Computed values

At the r2SCAN level, a Zn atom (bonded to 4 O; 3.31 Å from the defect) at interstitial H (charge +1; as a hydroxyl; nearest metals Ga at 2.3 Å, Ga at 2.4 Å, Zn at 2.6 Å, Zn at 2.6 Å and Ga at 2.9 Å) in amorphous InGaZnO4 (remark: such values missed their lab check; a learned potential made the glass) shows a nuclear quadrupole coupling constant C_Q of ⁶⁷Zn of -13.4 MHz and an electric-field-gradient (EFG) asymmetry η of 0.59.